Crystal & Space group & Case & Functional & Remark & Vacuum work function [eV] & experiment \\
\hline
tetragonal HfAgGe₂(100) & P4/nmm & thickness t = 3.8 Å & HSE06 & - & 4.6 & - \\
Ta3Mo & I4/mmm & (100) surface, 4.6 Å film & PBEsol & - & 4.6 & - \\
monoclinic AuHgS(001) & C2/m & thickness t = 19.4 Å & PBEsol & doubtful: the k-mesh, or the interpolation on it, may be too coarse & 4.7 & - \\
rhombohedral UPt(11-20) & R-3m & thickness t = 8.5 Å & LDA & doubtful & 4.0 & - \\
SrFe2NAs & Cmcm & (100) surface, 7.7 Å film & PBEsol & - & 3.7 & - \\
tetragonal Ir₃InAl₂(110) & P4/mmm & thickness t = 8.4 Å & r²SCAN & - & 5.0 & - \\
rhombohedral IrPt₂Sn₄(10-11) & R-3m & thickness t = 10.9 Å & r²SCAN & - & 4.4 & - \\
Sc6Zn5Si & Cmmm & (010) surface, 14.0 Å film & PBEsol & - & 3.9 & - \\
hexagonal Ba₃MnN₃(0001) & P6₃/m & thickness t = 10.9 Å & PBEsol & - & 2.2 & - \\
ZrTa4C5 & I4/mmm & (001) surface, 11.2 Å film & PBEsol & - & 3.6 & Ta0.8Zr0.2C (alloy): work function = 4.01 eV (polycrystal, 1800 K, effective work function for A = 120 A/cm2/K2, vacuum hot-pressed, thermionic emission) \\
BaAu2ZnIn & I-4m2 & (100) surface, 6.7 Å film & vdW-DF-cx & - & 3.0 & - \\
tetragonal Zr₂CrZn(110) & P4/mmm & thickness t = 9.2 Å & HSE06 & - & 4.0 & - \\
cubic CaZn(110) & Pm-3m & thickness t = 20.4 Å & PBEsol & - & 3.1 & - \\
cubic Ra₂YMoO₆(110) & Fm-3m & thickness t = 6.0 Å & r²SCAN & - & 3.1 & - \\
AuAg₄ & - & (110) slab, thickness ≈ 9 Å, indexed as {210} in the underlying cubic cell, Pd substituted for the outermost Ag & BEEF-vdW & - & 4.8 & - \\
tetragonal NbCu₂(100) & I4/mmm & thickness t = 5.4 Å & r²SCAN & - & 4.3 & - \\
tetragonal Mn₂FePdNi₂(110) & P4mm & thickness t = 7.7 Å & r2SCAN+rVV10 & - & 4.6 & - \\
V4Cr & R-3m & (10-11) surface, 6.9 Å film & r²SCAN & - & 3.7 & - \\
RuRh2NiAl4 & P4mm & (110) surface, 6.3 Å film & HSE06 & - & 4.8 & - \\
triclinic LaPd₈In₂(010) & P-1 & thickness t = 12.3 Å & PBEsol & - & 4.6 & - \\
Ta₂Te₂Se & - & nanosheet & TASK & - & 4.6 & - \\
trigonal CaAu₂AgAl₂(10-10) & P-3m1 & thickness t = 7.7 Å & PBEsol & - & 4.3 & - \\
monoclinic Ba₂Au₆AgZn(010) & C2/m & thickness t = 10.3 Å & LDA & - & 4.1 & - \\
orthorhombic Sc₂Pt₄AlGe(010) & Amm2 & thickness t = 3.5 Å & HSE06 & - & 3.2 & - \\
monoclinic Pt₃Cu₄(001) & C2/m & thickness t = 12.2 Å & r2SCAN+SOC & - & 4.8 & - \\
VRh₈ & - & (100) slab, thickness ≈ 8 Å, indexed as {110} in the underlying cubic cell & HSE06 & - & 4.3 & - \\
hexagonal YIrBi(10-10) & P-62m & thickness t = 13.1 Å & HSE06 & - & 3.1 & - \\
Ta3IrRh2 & P4/mmm & (101) surface, 11.0 Å film & HSE06 & - & 4.3 & - \\
Sc₂CoGa & - & (110) slab, thickness of about 9 Å, with substitution of the outermost Ga by Cu & HSE06 & - & 3.5 & - \\
Sr₂Pd & - & (001) slab, thickness of about 10 Å, with substitution of the outermost Sr by Ca & PBEsol+SOC & - & 2.6 & - \\
monoclinic ZrTaC₂(010) & C2/m & thickness t = 4.8 Å & BLYP & - & 3.0 & - \\
Ca4La & R-3m & (11-20) surface, 7.6 Å film & HSE06 & - & 2.8 & - \\